Simulation summary

Al4 Au4 Ni3 Pd1 Pt4 in #107 by PET-OMat-S (machine-learned potential) => lowest optical phonon at the zone centre (negative if imaginary) 49.73 cm⁻¹
Sr9Cd4Bi9 in Pbam, -1% biaxial strain in the (010) plane by r2SCAN meta-GGA => volume 34.7 Å³/atom
Pb5 Sn3 in #123 by MS2 (remark: doubtful) => density of states within about 0.2 eV of the Fermi level 0.412 states/eV per atom
O6 Ru1 Sr1 Te1 in #149, (0001) plane strained biaxially by -1.5% by HSE06 hybrid DFT => net moment 0.22 μB/atom
RuP in Pnma, at 12 GPa by r2SCAN meta-GGA => reflectance at 589 nm 45.40 %, refractive index at 589 nm 4.106, extinction coefficient at 589 nm 2.002, refractive index at 193 nm 2.754, extinction coefficient at 193 nm 2.458
AgZn5 in Cmmm, -1.2% biaxial strain in the (001) plane by r2SCAN meta-GGA => density of states within about 0.2 eV of the Fermi level 0.282 states/eV per atom, mean in-plane stress, positive in tension -1.774 GPa
C1 Cl3 F3 Ge1 in #12, in the unit cell of CCl<sub>3</sub>F<sub>3</sub>Si by DFT-LDA => calculated smallest direct gap 4.713 eV
Ca4 Hf3 O10 in #139 by mTASK => hole mass (harmonic mean over directions) 1.450 m_e
RbK2Cu3P2 in R-3m, +0.75% uniaxial strain along [11-20] by HSE06 hybrid DFT (remark: doubtful) => hole mass (harmonic mean over directions) 0.887 m_e
Cr2GaC MAX phase in P63/mmc, -3% biaxial strain in the (0001) plane, other dimensions held by GGA-PBEsol => reflectance at 589 nm 43.58 %, refractive index at 589 nm 4.102, extinction coefficient at 589 nm 1.747, refractive index at 193 nm 2.125, extinction coefficient at 193 nm 3.535
epsilon-Au<sub>3</sub>In, (001) plane strained biaxially by +1.5% by r2SCAN meta-GGA => longest distance from In to its first shell of neighbours 3.058 Å, strain normal to the (001) plane -2.236 %
A15 Mo3Si in Pm-3n, -4.5% uniaxial strain along [001], other dimensions held by GGA-PBEsol => energy relative to the unstrained cell 52.83 meV/atom, uniaxial stress, positive in tension -27.45 GPa
Al4 Ni1 Rh1 Ru2 in #99 by GGA-PBEsol => elastic constant C33 348.3 GPa, elastic constant C44 119.0 GPa, Poisson's ratio (Hill average) 0.270, longitudinal speed of sound in a polycrystal 6.783 km/s, transverse speed of sound in a polycrystal 3.810 km/s, elastic Debye temperature 539.0 K
Hf2 Pd1 Si2 in #12 by r2SCAN meta-GGA => energy of formation -0.89 eV/atom
Au3 Cu3 Sn2 in #47 by rev-vdW-DF2 => density of states within about 0.2 eV of the Fermi level 0.350 states/eV per atom
β-KrF2 in P42/mnm, at 4 GPa by HSE06+BSE => binding energy of the lowest direct exciton 3.963 eV